r2SCAN predicts that ZrNi15In4 (space group P4/mmm) has a Zr 4d contribution to N(EF) in states per eV per Zr atom of 0.21, a Ni 3d contribution to N(EF) in states per eV per Ni atom of 0.78, an In 5s contribution to N(EF) in states per eV per In atom of 0.094 and an In 5p contribution to N(EF) in states per eV per In atom of 0.14.
r2SCAN gives NiAuAl4 intermetallic (space group P4/mmm, no. 123) a Ni 3d contribution to N(EF) in states per eV per Ni atom of 0.27, an Au 5d contribution to N(EF) in states per eV per Au atom of 0.064 and an Al 3p contribution to N(EF) in states per eV per Al atom of 0.35.
r2SCAN gives Ba2AgIn2 intermetallic (space group C2/m, no. 12) a Ba 5d contribution to N(EF) in states per eV per Ba atom of 0.61, an Ag 4d contribution to N(EF) in states per eV per Ag atom of 0.031, an In 5s contribution to N(EF) in states per eV per In atom of 0.033 and an In 5p contribution to N(EF) in states per eV per In atom of 0.61.
r2SCAN+rVV10 gives Sr4Ge2Bi5 (space group P2/m) a Sr 4d contribution to N(EF) in states per eV per Sr atom of 0.24, a Ge 4s contribution to N(EF) in states per eV per Ge atom of 0.062, a Ge 4p contribution to N(EF) in states per eV per Ge atom of 0.36, a Bi 6s contribution to N(EF) in states per eV per Bi atom of 0.031 and a Bi 6p contribution to N(EF) in states per eV per Bi atom of 0.47.
r2SCAN predicts that Y2Rh (space group Pnma) has an Y 4d contribution to N(EF) in states per eV per Y atom of 1.04 and a Rh 4d contribution to N(EF) in states per eV per Rh atom of 0.24.
r2SCAN gives TaAuZn2 (space group P4/mmm) a Ta 5d contribution to N(EF) in states per eV per Ta atom of 0.55, an Au 5d contribution to N(EF) in states per eV per Au atom of 0.059 and a Zn 3d contribution to N(EF) in states per eV per Zn atom of 0.010.
r2SCAN+rVV10 predicts that the sodium tin arsenide NaSn2As2 (space group R-3m, no. 166) has a Sn 5s contribution to N(EF) in states per eV per Sn atom of 0.15, a Sn 5p contribution to N(EF) in states per eV per Sn atom of 0.16, an As 4s contribution to N(EF) in states per eV per As atom of 0.009 and an As 4p contribution to N(EF) in states per eV per As atom of 0.41.
r2SCAN gives the strontium palladium tin arsenide SrPd4SnAs2 (space group P4/mmm, no. 123) a Sr 4d contribution to N(EF) in states per eV per Sr atom of 0.23, a Pd 4d contribution to N(EF) in states per eV per Pd atom of 0.30, a Sn 5s contribution to N(EF) in states per eV per Sn atom of 0.054, a Sn 5p contribution to N(EF) in states per eV per Sn atom of 0.54, an As 4s contribution to N(EF) in states per eV per As atom of 0.053 and an As 4p contribution to N(EF) in states per eV per As atom of 0.34.
r2SCAN predicts that Ca2Mg3Zn (space group P63/mmc) has a Ca 3d contribution to N(EF) in states per eV per Ca atom of 0.66 and a Zn 3d contribution to N(EF) in states per eV per Zn atom of 0.004.
r2SCAN predicts that MgTi2Ni2 (space group P4/mbm) has a Ti 3d contribution to N(EF) in states per eV per Ti atom of 0.87 and a Ni 3d contribution to N(EF) in states per eV per Ni atom of 0.27.
r2SCAN gives Ti2SnC MAX phase (space group P63/mmc) a Ti 3d contribution to N(EF) in states per eV per Ti atom of 0.71, a Sn 5s contribution to N(EF) in states per eV per Sn atom of 0.018, a Sn 5p contribution to N(EF) in states per eV per Sn atom of 0.19 and a C 2p contribution to N(EF) in states per eV per C atom of 0.045.
r2SCAN gives the strontium gold germanide Sr4Au3Ge (space group Pmm2, no. 25) a Sr 4d contribution to N(EF) in states per eV per Sr atom of 0.62, an Au 5d contribution to N(EF) in states per eV per Au atom of 0.049, a Ge 4s contribution to N(EF) in states per eV per Ge atom of 0.014 and a Ge 4p contribution to N(EF) in states per eV per Ge atom of 1.43.
r2SCAN predicts that ZrCoNiGa (space group F-43m) has a Zr 4d contribution to N(EF) in states per eV per Zr atom of 0.29, a Co 3d contribution to N(EF) in states per eV per Co atom of 0.097, a Ni 3d contribution to N(EF) in states per eV per Ni atom of 0.13, a Ga 4s contribution to N(EF) in states per eV per Ga atom of 0.005 and a Ga 4p contribution to N(EF) in states per eV per Ga atom of 0.12.
r2SCAN predicts that LaTi2Al20 (space group Fd-3m) has a La 5d contribution to N(EF) in states per eV per La atom of 0.32, a La 4f contribution to N(EF) in states per eV per La atom of 0.22, a Ti 3d contribution to N(EF) in states per eV per Ti atom of 0.54 and an Al 3p contribution to N(EF) in states per eV per Al atom of 0.19.
r2SCAN predicts that the barium manganese plutonium nitride Ba2Mn2PuN6 (space group R-3m, no. 166) has a Ba 5d contribution to N(EF) in states per eV per Ba atom of 0.035, a Mn 3d contribution to N(EF) in states per eV per Mn atom of 0.16, a Pu 6d contribution to N(EF) in states per eV per Pu atom of 0.036, a Pu 5f contribution to N(EF) in states per eV per Pu atom of 0.63 and a N 2p contribution to N(EF) in states per eV per N atom of 0.031.
r2SCAN gives WFeNi2 intermetallic (space group I-4m2, no. 119) a W 5d contribution to N(EF) in states per eV per W atom of 0.67, a Fe 3d contribution to N(EF) in states per eV per Fe atom of 0.91 and a Ni 3d contribution to N(EF) in states per eV per Ni atom of 0.78.
r2SCAN gives VRuRhGa (space group F-43m) a V 3d contribution to N(EF) in states per eV per V atom of 2.48, a Ru 4d contribution to N(EF) in states per eV per Ru atom of 0.41, a Rh 4d contribution to N(EF) in states per eV per Rh atom of 0.70, a Ga 4s contribution to N(EF) in states per eV per Ga atom of 0.043 and a Ga 4p contribution to N(EF) in states per eV per Ga atom of 0.039.
r2SCAN gives MnRh12Pt3 intermetallic (space group P4/mmm, no. 123) a Mn 3d contribution to N(EF) in states per eV per Mn atom of 0.69, a Rh 4d contribution to N(EF) in states per eV per Rh atom of 1.38 and a Pt 5d contribution to N(EF) in states per eV per Pt atom of 0.98.
r2SCAN predicts that Ca6Au5Ga intermetallic (space group Immm, no. 71) has a Ca 3d contribution to N(EF) in states per eV per Ca atom of 0.50, an Au 5d contribution to N(EF) in states per eV per Au atom of 0.051, a Ga 4s contribution to N(EF) in states per eV per Ga atom of 0.043 and a Ga 4p contribution to N(EF) in states per eV per Ga atom of 0.82.
r2SCAN predicts that the lutetium tantalum oxide Lu2Ta2O7 (space group Fd-3m, no. 227) has a Lu 5d contribution to N(EF) in states per eV per Lu atom of 0.015, a Lu 4f contribution to N(EF) in states per eV per Lu atom of 0.00, a Ta 5d contribution to N(EF) in states per eV per Ta atom of 0.42 and an O 2p contribution to N(EF) in states per eV per O atom of 0.010.
r2SCAN predicts that Rh2NbSn (space group I4/mmm) has a Rh 4d contribution to N(EF) in states per eV per Rh atom of 0.55, a Nb 4d contribution to N(EF) in states per eV per Nb atom of 0.88, a Sn 5s contribution to N(EF) in states per eV per Sn atom of 0.007 and a Sn 5p contribution to N(EF) in states per eV per Sn atom of 0.20.
r2SCAN gives the indium tantalum sulfide InTa4S8 (space group P6_3/mmc, no. 194) an In 5s contribution to N(EF) in states per eV per In atom of 0.023, an In 5p contribution to N(EF) in states per eV per In atom of 0.035, a Ta 5d contribution to N(EF) in states per eV per Ta atom of 0.92 and a S 3p contribution to N(EF) in states per eV per S atom of 0.13.
r2SCAN+rVV10 predicts that La6P5F (space group C2/m, no. 12) has a La 5d contribution to N(EF) in states per eV per La atom of 0.46, a La 4f contribution to N(EF) in states per eV per La atom of 0.060, a P 3p contribution to N(EF) in states per eV per P atom of 0.064 and a F 2p contribution to N(EF) in states per eV per F atom of 0.022.
r2SCAN gives Mg3MnCo8 intermetallic (space group R3m, no. 160) a Mn 3d contribution to N(EF) in states per eV per Mn atom of 0.23 and a Co 3d contribution to N(EF) in states per eV per Co atom of 0.75.